Simulation summary

Crystal & Symmetry & Case & Method & Remark & Result \\
\hline
pristine amorphous Al$_{2}$O$_{3}$ surface & - & ligand transfer O* + SO2Cl2 → O-SO2Cl* + Cl*, which hands Cl to a top Al atom (originally bonded to 3 O), surface unit cell of 1.11 nm² & ωB97M-V//r2SCAN+rVV10 & not checked against measurements; a higher saddle may lie on the way; one patch of a glass that a learned potential made & activation energy E$_{a}$, referenced to the adsorbed state 0.82 eV; energy of the TS referenced to the separated reactants -0.14 eV; reverse activation energy 2.72 eV; overall energy barrier (largest energy rise from any state to any later state) 0.82 eV \\
planar-constrained hexagonal h-GaN with 16.7% of the cations replaced by Mg and 16.7% by Si & - & 0 GPa, Ga$_{32}$Mg$_{8}$Si$_{8}$N$_{48}$ quasirandom supercell, single configuration & r2SCAN+rVV10 & not checked against measurements & lattice parameter a 3.309 Å; unit-cell dimension along the c axis 4.524 Å \\
the reaction 2 Ru(CO)5(g) + 9 SiH2Cl2(g) → Ru2Si3(s) + 6 SiHCl3(g) + 10 CO(g) + 6 H2(g) & - & - & CCSD(T) with measured sublimation enthalpies and rev-vdW-DF2's formation energy of the solid & - & ΔH$_{r}$ at 298 K -0.42 eV \\
amorphous InGaZnO4 of low density (5.24 g/cm³) & - & H on metal at an O vacancy holding one H (charge +1) & HSE06 on r2SCAN geometries & such values missed their lab check, which had only other elements; a learned potential made the glass; some sites aren't minima in HSE06; some sites include a lasting rearrangement of the glass & size of the quadrupole coupling C_Q of ²H (mean over the 7 sites where it's bonded to 1 Ga and 1 Zn) 0.084 MHz; size of the quadrupole coupling C_Q of ²H (mean over the 3 sites where it's bonded to 2 In) 0.059 MHz; size of the quadrupole coupling C_Q of ²H (mean over the 7 sites where it's bonded to 1 In and 1 Zn) 0.057 MHz \\
non-crystalline TiO$_{2}$ with 4.1 surface OH groups per square nanometer & - & reaction O-H* + Ru(acac)3 → O-Ru(acac)2* + Hacac (Ru(acac)3 = tris(acetylacetonato)ruthenium), surface cell area 1.46 nm², p = 10 Pa & transition-state theory on rev-vdW-DF2//r2SCAN+rVV10 & this method missed its lab check on sticking probabilities; a lower, reacted state exists; one patch of a glass that a learned potential made; the saddle covers only part of the step & Arrhenius activation energy referenced to the adsorbed state at 250 °C 1.24 eV; log k (base 10, k in s⁻¹) for the surface reaction from the adsorbed state at 250 °C 0.4; log10 of the backward rate constant (s⁻¹) at 250 °C 3.0; log10 of the reaction probability at 250 °C -9.2 \\
clean silicon (001) surface with a 2×1 reconstruction & - & reaction H2O(g) → OH* + H* (dissociative adsorption; OH goes to the Si atom and H to the Ge atom) at neighbouring atoms of two dimers in one row (bare Si and bare Ge), surface cell area 2.36 nm² & rev-vdW-DF2//r2SCAN+rVV10 & r2SCAN+rVV10 missed its lab check on barriers; the path was followed in a higher electronic state & apparent barrier referenced to separated reactants -0.31 eV; reverse activation energy 1.32 eV \\
Ca- and Mo-codoped o-ZrO$_{2}$ (Pca2₁), Ca at 3.12% and Mo at 3.12% of the cation sublattice & - & 0 GPa, Zr$_{30}$CaMoO$_{64}$ quasirandom supercell, single configuration & hybrid DFT (HSE06) & - & mean static dielectric constant at fixed strain 26.7; static relative permittivity ε$_{r}$ along the long axis a at constant strain 21.6; ε$_{22}$(0), electronic plus ionic, at fixed strain 28.7; low-frequency dielectric constant along [001], the polar axis, at constant strain 29.7 \\
4H-CSi & - & nickel at an interstitial site, 4H polytype, charge +1, spin 1/2, about Cs symmetry, nucleus: Si with 4 C at 1.85 to 1.89 Å, 3.79 Å from the atom with the most spin, mean of 2 alike & hybrid DFT (HSE06) & - & spin density integrated over the atom's Voronoi cell 0.009 electrons; site-projected net spin of s character (PAW sphere) 0.002 electrons; atomic p spin population ρ$_{p}$ (PAW sphere) 0.006 electrons; d contribution to the site's PAW-sphere spin magnetisation 0.002 electrons \\
Cd$_{4}$Pt$_{2}$Sr & P4$_{2}$/mnm & r2SCAN-optimized geometry & hybrid DFT (HSE06) & - & ⟨v$_{F}$⟩ 10.3 ×10⁵ m/s \\
bond-switch-generated a-SiO$_{2}$ of normal density & - & one He atom & PBE0-D3(BJ) on r2SCAN+rVV10 geometries & not checked against measurements; the glass is a bond-switching model & median over 5 cells of the minimum solution energy (relative to the free gas, negative if bound) -0.05 eV \\
Ru5Si3 & Pbam & r2SCAN structure, axes c < a < b & HSE06 + Boltzmann transport with a constant relaxation time & the same calculation in r2SCAN missed its lab check on Hall coefficients for a constant mean free path; the mean Hall coefficient's sign depends on the scattering that is assumed; so anisotropic that a polycrystal's value can lie far from the mean & ordinary low-field Hall coefficient R$_{H}$ for B ∥ a at 295 K (negative for electrons) 0.859 ×10⁻¹⁰ m³/C; weak-field ordinary Hall coefficient at 295 K with the magnetic field along the b axis 0.882 ×10⁻¹⁰ m³/C; R$_{H}$ (ordinary, B → 0, B ∥ c, T = 295 K, negative if electron-like) -4.73 ×10⁻¹⁰ m³/C; direction-averaged ordinary low-field Hall coefficient R$_{H}$ at 295 K (negative for electrons) -0.997 ×10⁻¹⁰ m³/C \\
reaction cyclo[CH2CHCHCHCHCH]* → C6H6* + H* on Si-terminated tetragonal MoSi2(112) & - & - & harmonic transition-state theory on optB88-vdW//rev-vdW-DF2 & the same calculation in rev-vdW-DF2 missed its lab check on barriers & log₁₀ of the forward rate constant k$_{f}$ (s⁻¹) at 200 °C 7.9; log₁₀ of the forward rate constant k$_{f}$ (s⁻¹) at 300 °C 9.1; log₁₀ of the forward rate constant k$_{f}$ (s⁻¹) at 400 °C 10.0; log10 of the backward rate constant in site⁻¹ s⁻¹ at 300 °C and unit coverages 5.5 \\